Computed values

compound & space group & case & theory & remark & γ_surf [J/m2] \\
\hline
Al2InNi3 & #123 & (110) slab, 6.2 Å slab & r²SCAN+rVV10 & doubtful: it includes the strain energy of another functional's geometry & 1.71 \\
ZnAl3 & P4/mmm & (110) surface, 4.0 Å film & HSE06 & doubtful: it includes the strain energy of another functional's geometry & 1.03 \\